First-principles data

According to r²SCAN+U+rVV10, wolframite-type MoMnO4 has a compression modulus of 136 GPa.